DFT results

dried amorphous SiO2 surface with strained, exposed Si and a free OH density of 1.4 nm⁻², Si atom (in C2H8NSi; bonded to 2 H and N, and to O of the surface) of reacted SiH3(NMe2) (split into C2H8NSi (on O) and H (on Si)), surface coverage 0.69 nm⁻² by r2SCAN ΔSCF on r2SCAN+rVV10 geometries (remark: its lab check passed, but had no case like this; one small patch, and a learned potential made the glass; the surface is metastable, as it has a lower form; other products may be lower) -> Si 2p3/2 binding energy (referenced to the vacuum level of the adsorbate-free surface, calibrated to one measured line) 107.30 eV, Si 2p3/2 core-level shift with respect to the substrate line -1.51 eV, initial-state Si 2p3/2 chemical shift referenced to the substrate signal -1.33 eV, screening component of the substrate-referenced silicon 2p3/2 binding-energy shift -0.18 eV
clean β-Si3N4(0001) surface, surface Si atom (bonded to 3 N, and to C of the adsorbate; 0.2 Å below the adsorbate-free surface's top heavy atom) beside intact adsorbed HfCp(NMe2)3, surface coverage 0.67 nm⁻² by HSE06 ΔSCF on r2SCAN+rVV10 geometries (remark: its lab check passed, but had no case like this; the surface is metastable, as it has a lower form; partly dissociated, with a bond stretched by over 18%; at best metastable, as a reacted form is lower) -> Si 2p3/2 binding energy (referenced to the vacuum level of the adsorbate-free surface, calibrated to one measured line) 106.74 eV, Si 2p3/2 core-level shift with respect to the substrate line -0.07 eV
silicon (100) surface in the 2×1 reconstruction with one fluorine atom bonded to each dimer atom, surface Si atom (bonded to 3 Si, and to N of the adsorbate; 1.4 Å below the adsorbate-free surface's top heavy atom) beside reacted Sn(NMe2)4 (split into C6H18FN3Sn (with F from the slab, with no bond to the surface) and C2H6N (on Si)), surface coverage 0.85 nm⁻² by PBEsol ΔSCF on r2SCAN+rVV10 geometries (remark: its lab check passed, but had no case like this; other products may be lower) -> Si 2p3/2 binding energy (referenced to the vacuum level of the adsorbate-free surface, calibrated to one measured line) 105.99 eV, Si 2p3/2 core-level shift with respect to the substrate line 0.36 eV